Simulation summary

AuCs3Cu2N6Zr3 (C222) was studied in DFT (PBE) (remark: doubtful: the cell and its end members may not have kept one structure), where its CsCuZrN2–CsAuZrN2 mixing energy (P-4m2 endmembers as reference) equals -5.883 meV atom⁻¹.